Calculated properties

Calculations on a 2D sheet of Sn₃SSe₅ (space group R3) (number of layers: 1) with HSE06@PBE (remark: doubtful) yield an ionization energy of 6.56 eV.
Calculations on a neutral Ti interstitial in tetragonal PbTiO3 (space group P4mm) (30-atom cell, from the pure elements) with r2SCAN yield a formation enthalpy of 1.27 eV.
With rev-vdW-DF2, we obtain for a 2D sheet of H₂NiO₂ (space group P-3m1) (2L) a conduction-band effective mass of 0.76 m₀.
Calculations on a slab model of the (100) surface of ThCo₂As₂ (~8 Å thick, indexed on the ordered crystal's axes, outermost Co replaced by Ru) with LDA yield an average DOS within approximately ±0.2 eV of the Fermi level of 0.690 states/eV per atom, a degree of spin polarisation around E_F of 6.19 % and a maximum spin magnetic moment on a single atom of 0.154 Bohr magnetons.